According to DFT (LDA), the (001) surface of Sc2InN3 in Immm (19.2 Å film) has a calculated minimum direct band gap of 0.412 eV.